First-principles data

With DFT-r2SCAN, we obtain for CaCuS3Y (space group Pnma) an average electron effective mass of 0.72 mₑ.

Calculations on Ag2Al3Y3 (space group Cmcm) with DFT-r2SCAN yield an imaginary dielectric function ε_2 (interband only) at 3 eV of 8.6 and an imaginary dielectric function ε_2 (interband only) at 5 eV of 8.4.

With r2SCAN+rVV10, we obtain for Li(O2)4 (space group R-3m) a number of electrons in occupied 2p states per O atom of 3.9 and an occupied O 2p band centre relative to E_F of -6.19 eV.

Calculations on CsF6ScTl2 (space group P21/c) with DFT-r2SCAN yield a zz component of the Cs electric-field-gradient tensor in its principal axis system of -12.1 ×10²¹ V/m², a Cs-site field-gradient asymmetry parameter of 0.35, an absolute value of the nuclear quadrupole coupling constant of cesium of 1.00 MHz, a highest Cs NQR frequency of 0.212 MHz, a zz component of the Tl electric-field-gradient tensor in its principal axis system of -2.60 ×10²¹ V/m² and a Tl-site field-gradient asymmetry parameter of 0.72.